DFT results

[r2SCAN on r2SCAN+rVV10 geometries] bare alpha-Al2O3 (0001), surface Al atom (bonded to 5 O; 0.7 Å below the adsorbate-free surface's top heavy atom) beside reacted AlMe3 (split into CH3Al (on O) and 2 × CH3 (on Al)), coverage 0.73 per nm² (remark: other products may be lower): ground-state partial charge on Al from Bader analysis = 2.48 e, atoms-in-molecules (AIM) charge on Al with the core vacancy present and its charge counted = 2.92 e